Calculated properties

According to PET-MAD-S 1.6 (machine-learned potential), PbC2Si5 (space group Cm, #8) (remark: doubtful: it relaxed to a cell whose proportions differ from the given one's by over 8%) has a shear modulus (Hill average) of 60.19 GPa, a Young's modulus (Hill average) of 151.6 GPa, a Poisson's ratio (Hill average) of 0.259, a longitudinal speed of sound in a polycrystal of 6.185 km/s, a transverse speed of sound in a polycrystal of 3.526 km/s and an elastic Debye temperature of 463.7 K. According to MACE-MPA-0 (machine-learned potential), CaCo2SiSb (space group I4mm) has a volume of 17.0 Å³ per atom. At the HISS level, TlSnI3 (space group R-3, #148) (remark: without LO-TO splitting) shows a top optical phonon of 133 cm⁻¹. According to hybrid DFT (HSE06), AgCu2Al4 (space group Cmmm, #65) has a volume of 15.5 Å³ per atom.